hydroxylated m-HfO₂(1̄11) with terminal and bridging OH coverages of 2.3 and 2.3 nm⁻², surface Hf atom (bonded to 6 O, and to Cl of the adsorbate; 1.9 Å below the adsorbate-free surface's top heavy atom; one of 2 alike) beside intact adsorbed SnCl4, surface coverage 0.76 nm⁻²
functional: HSE06 ΔSCF on r2SCAN+rVV10 geometries
remark: its lab check passed, but had no case like this; its calibration, in a metal, may not carry over; a bond of the surface opens; less sure for a transition metal in a compound
Hf 4f7/2 binding energy (referenced to the vacuum level of the adsorbate-free surface, calibrated to one measured line): 21.32 eV